{"compound": "a-InGaZnO (In:Ga:Zn = 4:2:3)", "system": "O atom (bonded to 2 In, 1 Ga and 1 Zn; 2.50 Å from the defect) at an O vacancy holding one H (charge -1; as H on metal; the missing O was bonded to 3 In and 1 Zn; nearest metals In at 2.2 Å, In at 2.2 Å, Zn at 2.3 Å, In at 2.3 Å and Ga at 3.2 Å)", "method": "HSE06 on r2SCAN geometries", "remark": "such values missed their lab check; a learned potential made the glass; it may ionize in a larger cell; metals trap two of the electrons, and in HSE06 such forms are almost never as stable as charge +1", "quadrupole coupling C_Q of ¹⁷O [MHz]": -2.48}
{"compound": "low-density amorphous InGaZnO4 (4.75 g/cm³)", "system": "O atom (of a hydroxyl; neighbours Ga at 1.90 Å (which has 4 O), Zn at 2.07 Å (5 O), In at 2.52 Å (5 O); H at 0.972 Å; 0.97 Å from the defect) at interstitial H (charge -1; as a hydroxyl; nearest metals Ga at 2.5 Å, Zn at 2.5 Å, Ga at 2.9 Å, Zn at 2.9 Å and Zn at 3.2 Å)", "method": "LAK on r2SCAN geometries", "remark": "such values missed their lab check; a learned potential made the glass; metals trap two of the electrons, and in HSE06 such forms are almost never as stable as charge +1; includes a lasting rearrangement of the glass", "quadrupole coupling C_Q of ¹⁷O [MHz]": -6.74, "field-gradient asymmetry η": 0.53}
{"compound": "a-InZnO (In:Zn = 1:3)", "system": "O atom (bonded to 2 In and 2 Zn; 2.65 Å from the defect) at interstitial H (charge -1; as H on metal; nearest metals Zn at 1.6 Å, Zn at 1.9 Å, In at 2.9 Å, Zn at 3.0 Å and Zn at 3.0 Å)", "method": "LAK on r2SCAN geometries", "remark": "such values missed their lab check; a learned potential made the glass; usually not the lowest form at this charge", "quadrupole coupling C_Q of ¹⁷O [MHz]": 2.72}
{"compound": "a-InGaZnO (In:Ga:Zn = 2:2:1)", "system": "O atom (bonded to 1 In, 1 Ga and 2 Zn; 3.39 Å from the defect) at interstitial H (charge +1; as a hydroxyl; nearest metals Ga at 2.3 Å, Ga at 2.4 Å, Ga at 2.6 Å, Zn at 2.7 Å and In at 2.7 Å)", "method": "LAK on r2SCAN geometries", "remark": "such values missed their lab check; a learned potential made the glass", "quadrupole coupling C_Q of ¹⁷O [MHz]": -2.92}
{"compound": "a-InGaZnO (In:Ga:Zn = 1:3:6)", "system": "O atom (bonded to 2 Ga and 1 Zn at 1.78 to 2.16 Å), defect-free, melt-quenched sample 2", "method": "r2SCAN with semicore states", "remark": "such values missed their lab check; a learned potential made the glass; the sign means little, as η is near 1", "quadrupole coupling C_Q of ¹⁷O [MHz]": 4.66}
{"compound": "a-InGaZnO (In:Ga:Zn = 4:1:1)", "system": "O atom (bonded to 2 Ga and 1 Zn at 1.93 to 2.02 Å), defect-free, melt-quenched sample 1", "method": "r2SCAN with semicore states", "remark": "such values missed their lab check; a learned potential made the glass", "quadrupole coupling C_Q of ¹⁷O [MHz]": 3.67}
{"compound": "a-InGaZnO (In:Ga:Zn = 1:3:2)", "system": "O atom (neighbours Ga at 1.82 Å (which has 4 O), Zn at 1.87 Å (4 O), Ga at 1.88 Å (3 O); 3.06 Å from the defect) at an O vacancy (charge 0; the missing O was bonded to 3 Ga; nearest metals Ga at 1.4 Å, Ga at 1.7 Å, Ga at 1.9 Å, Zn at 3.5 Å and Zn at 3.5 Å)", "method": "HSE06 on r2SCAN geometries", "remark": "such values missed their lab check; a learned potential made the glass", "quadrupole coupling C_Q of ¹⁷O [MHz]": 4.77, "field-gradient asymmetry η": 0.31}
{"compound": "a-InGaZnO (In:Ga:Zn = 2:1:2)", "system": "O atom (bonded to 2 In and 2 Zn; 3.45 Å from the defect) at interstitial H (charge +1; as a hydroxyl; nearest metals In at 2.6 Å, Zn at 2.7 Å, In at 2.7 Å, In at 2.7 Å and In at 2.8 Å)", "method": "HSE06 on r2SCAN geometries", "remark": "such values missed their lab check; a learned potential made the glass", "quadrupole coupling C_Q of ¹⁷O [MHz]": -1.74}
{"compound": "Ga2O3 in the amorphous state", "system": "O atom (bonded to 3 Ga at 1.89 to 1.94 Å) (the lower in coupling of 2 such), defect-free, melt-quenched sample 3", "method": "HSE06 on r2SCAN geometries", "remark": "such values missed their lab check; a learned potential made the glass", "quadrupole coupling C_Q of ¹⁷O [MHz]": 5.58}
{"compound": "amorphous In-Ga-Zn oxide (In:Ga:Zn = 3:1:1)", "system": "O atom (bonded to 2 In and 1 Ga; 3.21 Å from the defect) at an O vacancy (charge 0; the missing O was bonded to 2 In, 1 Ga and 1 Zn; nearest metals In at 1.4 Å, Ga at 1.7 Å, Zn at 2.5 Å, In at 2.5 Å and In at 3.7 Å)", "method": "HSE06 on r2SCAN geometries", "remark": "such values missed their lab check; a learned potential made the glass", "quadrupole coupling C_Q of ¹⁷O [MHz]": 4.73}
{"compound": "amorphous Ga-Zn oxide (Ga:Zn = 2:1)", "system": "O atom (bonded to 2 Ga and 1 Zn; 2.86 Å from the defect) at interstitial H (charge -1; as H on metal; nearest metals Ga at 1.6 Å, Ga at 1.9 Å, Ga at 2.6 Å, Zn at 2.7 Å and Zn at 3.2 Å)", "method": "HSE06 on r2SCAN geometries", "remark": "such values missed their lab check; a learned potential made the glass; usually not the lowest form at this charge", "quadrupole coupling C_Q of ¹⁷O [MHz]": 3.14}
{"compound": "a-InGaZnO (In:Ga:Zn = 3:1:2)", "system": "O atom (bonded to 2 In, 1 Ga and 1 Zn; 2.93 Å from the defect) at an O vacancy (charge 0; the missing O was bonded to 1 In, 1 Ga and 2 Zn; nearest metals In at 1.4 Å, Zn at 1.8 Å, Zn at 2.6 Å, Ga at 3.0 Å and Ga at 3.6 Å)", "method": "r2SCAN meta-GGA", "remark": "such values missed their lab check; a learned potential made the glass", "quadrupole coupling C_Q of ¹⁷O [MHz]": 3.28, "field-gradient asymmetry η": 0.37}
{"compound": "a-InZnO (In:Zn = 1:1)", "system": "O atom (bonded to 2 In and 1 Zn; 3.73 Å from the defect) at an O vacancy holding one H (charge +1; as H on metal; the missing O was bonded to 4 In; nearest metals In at 2.1 Å, In at 2.2 Å, In at 2.2 Å, In at 2.4 Å and Zn at 3.5 Å)", "method": "HSE06 on r2SCAN geometries", "remark": "such values missed their lab check; a learned potential made the glass", "quadrupole coupling C_Q of ¹⁷O [MHz]": -3.53}
{"compound": "In2O3 in the amorphous state", "system": "O atom (bonded to 4 In; 3.58 Å from the defect) at interstitial H (charge -1; as H on metal; nearest metals In at 1.9 Å, In at 2.0 Å, In at 2.9 Å, In at 3.1 Å and In at 3.1 Å)", "method": "HSE06 on r2SCAN geometries", "remark": "such values missed their lab check; a learned potential made the glass; usually not the lowest form at this charge", "quadrupole coupling C_Q of ¹⁷O [MHz]": 2.90}
{"compound": "amorphous In-Ga-Zn oxide (In:Ga:Zn = 1:1:2)", "system": "O atom (bonded to 1 Ga and 2 Zn; 2.64 Å from the defect) at interstitial H (charge +1; as a hydroxyl; nearest metals Zn at 2.4 Å, Zn at 2.6 Å, Zn at 2.9 Å, In at 2.9 Å and In at 3.4 Å)", "method": "r2SCAN meta-GGA", "remark": "such values missed their lab check; a learned potential made the glass", "quadrupole coupling C_Q of ¹⁷O [MHz]": 3.49, "field-gradient asymmetry η": 0.44}
{"compound": "amorphous In-Ga-Zn oxide (In:Ga:Zn = 3:2:1)", "system": "O atom (bonded to 2 In and 2 Ga; 3.41 Å from the defect) at an O vacancy holding one H (charge +1; as H on metal; the missing O was bonded to 2 In and 1 Zn; nearest metals In at 1.9 Å, Zn at 2.3 Å, In at 2.6 Å, Ga at 2.9 Å and Ga at 3.3 Å)", "method": "r2SCAN meta-GGA", "remark": "such values missed their lab check; a learned potential made the glass; includes a lasting rearrangement of the glass", "quadrupole coupling C_Q of ¹⁷O [MHz]": -3.00, "field-gradient asymmetry η": 0.69}
{"compound": "amorphous In-Ga-Zn oxide (In:Ga:Zn = 2:3:1)", "system": "O atom (bonded to 1 In, 1 Ga and 1 Zn at 1.82 to 2.13 Å), defect-free, quenched sample 1", "method": "LAK on r2SCAN geometries", "remark": "such values missed their lab check; a learned potential made the glass", "quadrupole coupling C_Q of ¹⁷O [MHz]": 4.53}
{"compound": "a-InZnO (In:Zn = 1:2)", "system": "O atom (bonded to 3 In and 1 Zn; 2.80 Å from the defect) at an O vacancy holding two H (charge 0; as two H on metals; the missing O was bonded to 2 In and 2 Zn; nearest metals Zn at 1.9 Å, In at 2.1 Å, In at 2.2 Å, Zn at 3.0 Å and Zn at 3.3 Å)", "method": "HSE06 on r2SCAN geometries", "remark": "such values missed their lab check; a learned potential made the glass", "quadrupole coupling C_Q of ¹⁷O [MHz]": 2.61}
{"compound": "amorphous In-Ga-Zn oxide (In:Ga:Zn = 10:1:1)", "system": "O atom (bonded to 2 In and 1 Zn; 1.83 Å from the defect) at interstitial H (charge -1; as a hydroxyl; nearest metals In at 2.5 Å, In at 2.8 Å, In at 2.8 Å, Ga at 2.8 Å and Zn at 2.9 Å)", "method": "LAK on r2SCAN geometries", "remark": "such values missed their lab check; a learned potential made the glass; it may ionize in a larger cell; metals trap two of the electrons, and in HSE06 such forms are almost never as stable as charge +1; includes a lasting rearrangement of the glass", "quadrupole coupling C_Q of ¹⁷O [MHz]": -3.29}
{"compound": "a-InGaZnO (In:Ga:Zn = 5:1:3)", "system": "O atom (bonded to 3 In at 2.06 to 2.18 Å), defect-free, melt-quenched sample 3", "method": "LAK on r2SCAN geometries", "remark": "such values missed their lab check; a learned potential made the glass", "quadrupole coupling C_Q of ¹⁷O [MHz]": 4.42}